Calculated properties

| crystal | system | method | remark | result |
|---|---|---|---|---|
| single Sn atom on freestanding pristine monolayer WSe$_2$ in the 1H phase | - | HSE06+rVV10 on r²SCAN+rVV10 geometries | the same calculation in r2SCAN+rVV10 missed its lab check | adsorption energy at the most stable site, relative to the isolated atom (positive = bound) 0.98 eV; transition-state energy relative to the isolated atom, for passage through the sheet 3.58 eV |
| layered hexagonal (held flat) AlN with Zn on 25% of the cation sites and V on 12.5% of the cation sites | stress-free, one quasi-random Al30Zn12V6N48 cell | HSE06 on r²SCAN+rVV10 geometries | not checked against measurements | valence-band maximum relative to that of the wurtzite phase, aligned at the anions -0.13 eV; conduction band edge position relative to the wurtzite conduction band edge, aligned at the anions -0.04 eV |